{"formula": "monoclinic ordered Cd0.5Zn0.5Sb", "sg": "#14", "xc": "r²SCAN's bands fitted to HSE06's (with spin-orbit coupling)", "band gap of the bands used, in HSE06 with spin-orbit coupling [eV]": 0.44}
{"formula": "galena (PbS)", "sg": "#225", "case": "temperature: 300, bands: hse06, carriers: holes, doping: 19", "xc": "r²SCAN's bands fitted to HSE06's (with spin-orbit coupling)", "band gap of the bands used, in HSE06 with spin-orbit coupling [eV]": 0.32}
{"formula": "monoclinic Se5S", "sg": "#15", "case": "temperature: 600, bands: hse06, carriers: electrons, doping: 19", "xc": "r²SCAN's bands fitted to HSE06's (with spin-orbit coupling)", "band gap of the bands used, in HSE06 with spin-orbit coupling [eV]": 1.56}
{"formula": "stannite-type Cu2ZnSiTe4", "case": "temperature: 600, bands: hse06, carriers: holes, doping: 19", "xc": "r²SCAN's bands fitted to HSE06's (with spin-orbit coupling)", "band gap of the bands used, in HSE06 with spin-orbit coupling [eV]": 0.84}
{"formula": "orthorhombic radium cadmium antimonide (RaCd2Sb2)", "sg": "#62", "case": "temperature: 600, bands: hse06, carriers: electrons, doping: 19", "xc": "r²SCAN's bands fitted to HSE06's (with spin-orbit coupling)", "band gap of the bands used, in HSE06 with spin-orbit coupling [eV]": 0.49}
{"formula": "rhombohedral BiAsTe3", "sg": "#160", "case": "temperature: 600, bands: hse06, carriers: holes, doping: 19", "xc": "r²SCAN's bands fitted to HSE06's (with spin-orbit coupling)", "band gap of the bands used, in HSE06 with spin-orbit coupling [eV]": 0.09}
{"formula": "rhombohedral ordered Bi2Te1.5S1.5", "sg": "#160", "xc": "r²SCAN's bands fitted to HSE06's (with spin-orbit coupling)", "band gap of the bands used, in HSE06 with spin-orbit coupling [eV]": 0.10}
{"formula": "monoclinic gold indium oxide (Au3InO6)", "sg": "#12", "xc": "r²SCAN's bands fitted to HSE06's (with spin-orbit coupling)", "band gap of the bands used, in HSE06 with spin-orbit coupling [eV]": 2.23}
{"formula": "HgTe6", "sg": "C2", "case": "temperature: 300, bands: hse06, carriers: holes, doping: 19", "xc": "r²SCAN's bands fitted to HSE06's (with spin-orbit coupling)", "band gap of the bands used, in HSE06 with spin-orbit coupling [eV]": 0.98}
{"formula": "Ba2SiSb4", "sg": "I-42d", "case": "temperature: 300, bands: hse06, carriers: electrons, doping: 19", "xc": "r²SCAN's bands fitted to HSE06's (with spin-orbit coupling)", "band gap of the bands used, in HSE06 with spin-orbit coupling [eV]": 0.52}
{"formula": "ZnAl2SnSb4", "sg": "I-42m", "case": "temperature: 600, bands: hse06, carriers: holes, doping: 19", "xc": "r²SCAN's bands fitted to HSE06's (with spin-orbit coupling)", "band gap of the bands used, in HSE06 with spin-orbit coupling [eV]": 0.75}
{"formula": "rhombohedral ZnInGaSnO6", "sg": "#146", "case": "temperature: 300, bands: hse06, carriers: electrons, doping: 19", "xc": "r²SCAN's bands fitted to HSE06's (with spin-orbit coupling)", "band gap of the bands used, in HSE06 with spin-orbit coupling [eV]": 3.29}
{"formula": "tetragonal CuHgCdInTe4", "sg": "#82", "case": "temperature: 600, bands: hse06, carriers: holes, doping: 19", "xc": "r²SCAN's bands fitted to HSE06's (with spin-orbit coupling)", "band gap of the bands used, in HSE06 with spin-orbit coupling [eV]": 0.56}
{"formula": "SnAs2", "sg": "Pbam", "case": "temperature: 900, bands: hse06, carriers: electrons, doping: 19", "xc": "r²SCAN's bands fitted to HSE06's (with spin-orbit coupling)", "band gap of the bands used, in HSE06 with spin-orbit coupling [eV]": 0.76}
{"formula": "Ge2TeSe", "sg": "R3m", "case": "temperature: 900, bands: hse06, carriers: electrons, doping: 19", "xc": "r²SCAN's bands fitted to HSE06's (with spin-orbit coupling)", "band gap of the bands used, in HSE06 with spin-orbit coupling [eV]": 0.62}
{"formula": "CuAuSiTe3", "sg": "Cc", "case": "temperature: 600, bands: hse06, carriers: electrons, doping: 19", "xc": "r²SCAN's bands fitted to HSE06's (with spin-orbit coupling)", "band gap of the bands used, in HSE06 with spin-orbit coupling [eV]": 0.63}
{"formula": "chalcopyrite ZnSiSb2", "case": "temperature: 600, bands: hse06, carriers: holes, doping: 19", "xc": "r²SCAN's bands fitted to HSE06's (with spin-orbit coupling)", "band gap of the bands used, in HSE06 with spin-orbit coupling [eV]": 0.99}
{"formula": "cubic ordered Mg0.75Hg0.25Se", "sg": "#215", "xc": "r²SCAN's bands fitted to HSE06's (with spin-orbit coupling)", "band gap of the bands used, in HSE06 with spin-orbit coupling [eV]": 2.20}
{"formula": "PtI2", "sg": "Pnnm", "case": "temperature: 900, bands: hse06, carriers: electrons, doping: 19", "xc": "r²SCAN's bands fitted to HSE06's (with spin-orbit coupling)", "band gap of the bands used, in HSE06 with spin-orbit coupling [eV]": 1.94}
{"formula": "ZrRuTe", "sg": "F-43m", "case": "temperature: 900, bands: hse06, carriers: holes, doping: 19", "xc": "r²SCAN's bands fitted to HSE06's (with spin-orbit coupling)", "band gap of the bands used, in HSE06 with spin-orbit coupling [eV]": 1.70}
{"formula": "monoclinic Y3AgCuAuTe6", "sg": "#8", "xc": "r²SCAN's bands fitted to HSE06's (with spin-orbit coupling)", "band gap of the bands used, in HSE06 with spin-orbit coupling [eV]": 0.61}
{"formula": "SnGeS2", "sg": "R3m", "case": "temperature: 900, bands: hse06, carriers: holes, doping: 19", "xc": "r²SCAN's bands fitted to HSE06's (with spin-orbit coupling)", "band gap of the bands used, in HSE06 with spin-orbit coupling [eV]": 1.23}
{"formula": "orthorhombic ordered CdSb0.5As0.5", "sg": "#29", "case": "temperature: 600, bands: hse06, carriers: electrons, doping: 19", "xc": "r²SCAN's bands fitted to HSE06's (with spin-orbit coupling)", "band gap of the bands used, in HSE06 with spin-orbit coupling [eV]": 0.54}
{"formula": "orthorhombic ordered SnSe0.2S0.8", "sg": "#36", "case": "temperature: 600, bands: hse06, carriers: holes, doping: 19", "xc": "r²SCAN's bands fitted to HSE06's (with spin-orbit coupling)", "band gap of the bands used, in HSE06 with spin-orbit coupling [eV]": 1.57}